First-principles data

α-cristobalite SiO2(101) surface with 4.9 single silanol groups per nm², band of the bend of OH bonded to Si (mixed with the Si-O stretch of OH bonded to Si; motion of the slab's own bonds; 2 modes per cell) at the reacting site before the step O-H* + SiPh(OMe)3 → O-SiPh(OMe)2* + MeOH, supercell cross-section 1.6 nm² by PBEsol (remark: such values missed their lab check in r2SCAN+rVV10) → intensity-weighted average harmonic wavenumber 992 cm⁻¹
amorphous HfO2 surface at a coverage of 6.7 OH per nm², C atom (bonded to 2 H, and to O and 2 Hf of the surface) of intact adsorbed CH2, θ = 0.84 nm⁻² by PBEsol ΔSCF on r²SCAN+rVV10 geometries (remark: its lab check passed, but had no case like this; one small patch, and a learned potential made the glass; at best metastable, as a reacted form is lower; a bond of the surface opens) → C 1s BE (vs. E_vac of the adsorbate-free surface, one-point calibration to experiment) 289.01 eV
chd adsorbed on Ru(0001) precovered with 5.9 Cl per nm², 1.02 nm² cell, chd: 1,3-cyclohexadiene by rev-vdW-DF2 → Bader net charge Q_ads -0.10 e, adsorbate-induced work function change -0.40 eV, largest harmonic frequency of the adsorbed species 3083 cm⁻¹
surface reaction CH3CH2OH_ads → CH2CH2OH_ads + H_ads on Ir(111) with 7.8 × 10¹⁴ cm⁻² of preadsorbed Cl, cell cross-section 1.03 nm^2 by harmonic transition-state theory on RPBE//rev-vdW-DF2 (remark: the barrier may be too high, as the path starts above the reactants' lowest state; the search may have missed a lower arrangement of the layer) → log10(reaction probability per collision from the gas) at 300 °C, site blocking by the layer ignored -25.8
diamond cubic Si (#227), vanadium at an interstitial site next to a substitutional Au atom, charge +2, spin 1, about C2v symmetry, nucleus: Si with 4 Si at 2.35 to 2.42 Å and 1 V at 2.77 Å, 2.77 Å from the atom with the most spin, mean of 4 alike by PBEsol on HSE06 geometries (remark: the isotropic part lacks core polarization) → ²⁹Si isotropic hyperfine coupling constant -1.77 MHz, anisotropic HF interaction constant b for ²⁹Si (defined by A∥ = a + 2b) -3.77 MHz
BCl3 adsorbate on a hydroxylated monoclinic ZrO2(001) surface with a bridging OH coverage of 7.5 per nm², intact molecule, surface coverage 0.93 nm^-2 by r²SCAN+rVV10 → shortest Cl_ads–Zr_surf bond distance 2.75 angstrom, shortest B_ads–O_surf bond distance 1.40 angstrom, shortest hydrogen bond donated by surface O-H groups, H···Cl distance 2.05 angstrom, largest change in B-Cl bond length on adsorption 0.228 angstrom
Ge (#227), Se substituting for Ge at the Lomer dislocation, Burgers vector 1/2⟨110⟩, line along ⟨110⟩, glide plane (001), core structure: 5/7 ring, one defect per 16.1 Å of line by r2SCAN (remark: the crystal between the cell's cores is strongly sheared) → distance between selenium and its closest atom in the bulk, charge +2 2.61 angstrom, Löwdin atomic charge on Se in the bulk (q = +2) 0.06 e
wurtzite AlN (#186), Al-site Ti next to N-site O, charge -1, spin 3/2, about C1 symmetry, nucleus: Ti with 3 N at 2.06 to 2.21 Å and 1 O at 2.16 Å, part of the defect and with the most spin by HSE06 (remark: transition-metal guests' couplings missed their lab check; much of the isotropic part may be the PAW potential's error; the orbital term is left out, and may be large) → principal titanium-47 hyperfine parameter closest to zero 4.26 MHz, principal value of A(⁴⁷Ti) with the second-largest magnitude 8.73 MHz, ⁴⁷Ti principal hyperfine coupling constant (largest in magnitude) 12.0 MHz, a_iso^core(⁴⁷Ti) 32.5 MHz